Computed values

At the r2SCAN level, YMgAl [Imma, #74] shows an ε2 at 0.5 eV excluding the intraband (Drude) term of 70, an ε2 at 0.75 eV excluding the intraband (Drude) term of 39, an ε2 at 1 eV excluding the intraband (Drude) term of 26, an ε2 at 1.25 eV excluding the intraband (Drude) term of 21, an ε2 at 1.5 eV excluding the intraband (Drude) term of 23 and an ε2 at 2 eV excluding the intraband (Drude) term of 20.
At the r²SCAN+rVV10 level, Ba2PmPaAs4 [P2/m, #10] shows an E(VB) − E(VB−1) of 0.26 eV.
At the r²SCAN+rVV10 shifted to the HSE06 gap level, NaPu2Br6 [R3] shows a real part of the refractive index at 589 nm with the electric field perpendicular to c of 1.97 and a refractive index along the c axis at 589 nm of 1.63.
At the r2SCAN level, ScMn3C [Pm-3m, #221] shows a magnetization M of 0.00 Bohr magnetons per atom.
According to r²SCAN shifted to the HSE06 gap, Sr3RuN3 [Cmcm, #63] has a n∞ of 2.94, an electronic contribution to the dielectric constant of 8.67, a real refractive index (589 nm) of 2.22, a static electronic birefringence of 0.453, an optical birefringence at 589 nm of 0.147 and an E_onset (direct absorption, α = 1/μm) of 1.04 eV.
According to r2SCAN, Ba3Pd7B2 [R-3m, #166] has a Fermi-level density of states of 0.26 per eV per atom.
According to r2SCAN, Co4InSn6 [I-42m, #121] has a closest Co–Sn contact distance of 2.51 Å and a closest In–Sn contact distance of 3.12 Å.
At the r2SCAN level, CrMnCoGe [F-43m, #216] shows a reflectance at a wavelength of 450 nm of 50 %, a reflectance at a wavelength of 550 nm of 57 %, a reflectance at a wavelength of 633 nm of 54 % and a reflectance at a wavelength of 650 nm of 54 %.
According to r2SCAN, RhZn3Ga [P213, #198] has a Vzz(Rh) of 0.18 ×10²¹ V/m², a Rh quadrupolar asymmetry parameter ηQ of 0.00, a Vzz(Zn) of 4.68 ×10²¹ V/m², a Zn quadrupolar asymmetry parameter ηQ of 0.83, an absolute value of eQV_zz/h at the zinc nucleus of 13.8 MHz and a highest Zn NQR frequency of 3.75 MHz.
At the r2SCAN level, U3Cu2Sb3 [P63/mmc, #194] shows a Vzz(Cu) of -3.05 ×10²¹ V/m², a Cu quadrupolar asymmetry parameter ηQ of 0.22, an absolute value of eQV_zz/h at the copper nucleus of 16.2 MHz and a highest Cu NQR frequency of 8.19 MHz.
At the r2SCAN level, Ta6Fe5Co [Immm, #71] shows a Fermi-level density of states of 0.62 per eV per atom.
At the r2SCAN level, TiNbMoRh [P4mm] shows a shear modulus μ of 65.1 GPa, a modulus of elasticity in tension of 177 GPa, a Poisson ratio of 0.36, a density of 8.94 g/cm^3, an incompressibility K of 210 GPa and a universal anisotropy factor AU of 0.81.